[r²SCAN+rVV10 + harmonic transition-state theory on rescaled r²SCAN geometries and vibrations] iridium (Fm-3m), H_i diffusion, without tunneling correction, p(H2) = 1 bar, dilute limit assumed, compound formation ignored (remark: the same calculation in r2SCAN missed its lab check on activation energies): log₁₀ of the permeability Φ (atoms m⁻¹ s⁻¹) at 100 °C = 0.1, log₁₀ of the permeability Φ (atoms m⁻¹ s⁻¹) at 400 °C = 8.7, log₁₀ of the permeability Φ (atoms m⁻¹ s⁻¹) at 800 °C = 12.7
[r²SCAN+rVV10 + harmonic transition-state theory on rescaled r²SCAN geometries and vibrations] TiSi2 (Fddd), F migration by the interstitial mechanism, with a the shortest axis and c the longest, in the fastest direction, along [100], under 1 bar of F2, as if the solution stayed dilute and no compound formed (remark: not checked against measurements): log₁₀ of the permeability Φ (atoms m⁻¹ s⁻¹) at 400 °C = 16.9, log₁₀ of the permeability Φ (atoms m⁻¹ s⁻¹) at 800 °C = 17.3
[PBEsol + harmonic transition-state theory on rescaled r²SCAN geometries and vibrations] tungsten (Pm-3n), O_i diffusion, P_O2 = 1 bar, hypothetical dilute solution with compound formation suppressed (remark: the same calculation in r2SCAN missed its lab check on diffusivities): log₁₀ of the permeability Φ (atoms m⁻¹ s⁻¹) at 800 °C = 14.3
[RPBE + harmonic transition-state theory on rescaled r²SCAN geometries and vibrations] vanadium (Im-3m), H_i diffusion, without tunneling correction, p(H2) = 1 bar, dilute limit assumed, compound formation ignored (remark: the same calculation in r2SCAN missed its lab check on activation energies; run without spin, though r2SCAN would give the crystal moments; rough, as the barrier is comparable to kT): log₁₀ of the permeability Φ (atoms m⁻¹ s⁻¹) at 800 °C = 19.7